DFT results

We ran r2SCAN on a (100)-oriented AuCu surface (Pmma, orthorhombic) and found that its surface energy is 1.1 J/m². When the (10-1) surface of Li3Ca2PN4 (P21/m) is calculated with r2SCAN, the surface energy is 1.0 J/m². When the (10-10) surface of Zr3Ni2Si3 (P-62m) (no spin) is calculated with r2SCAN, the surface energy is 1.8 J/m². When the (01-18) surface of NiGaSn (R-3m) (no spin) is calculated with r2SCAN, the surface energy is 0.9 J/m². We ran r2SCAN+rVV10 on a (010)-oriented BaCuInS₃ surface (Cm, monoclinic) and found that its surface energy is 0.6 J/m². When a (011̄8)-oriented GaInTe₂ surface (R3m, rhombohedral) is calculated with r2SCAN+rVV10 (remark: may be polar), the surface energy is 0.4 J/m². We ran r2SCAN on a (110)-oriented CsCl-type BeNi surface and found that its surface energy is 2.5 J/m². When a (010)-oriented I₄Mg₂SeSn surface (Cmcm, orthorhombic) is calculated with r2SCAN, the surface energy is 0.0 J/m². We ran r2SCAN on a (213̄1)-oriented Ru₇ScTi₆ surface (R3̄, rhombohedral) and found that its surface energy is 2.9 J/m². When a (100)-oriented P₉Ti₈ surface (C2/m, monoclinic) is calculated with r2SCAN, the surface energy is 1.2 J/m². When a (110)-oriented FeSc surface (Pm3̄m, cubic) is calculated with r2SCAN, the surface energy is 0.8 J/m². When a (112̄3)-oriented ReW₃Zr₂ surface (R3̄m, rhombohedral) is calculated with LDA, the surface energy is 3.3 J/m².